hydroxylated monoclinic ZrO2(-111), with 4.5 bridging OH per nm², surface Zr atom (bonded to 6 O, and to N of the adsorbate; 1.2 Å below the adsorbate-free surface's top heavy atom) beside intact adsorbed SiMe3(NHSiMe3), coverage 0.75 per nm² by r²SCAN+rVV10 (remark: a bond of the surface opens) -> Zr-O bond length (min) 2.05 Å, d_max(Zr–O) 2.24 Å, substrate–adsorbate bond distance d(Zr–N) 2.55 Å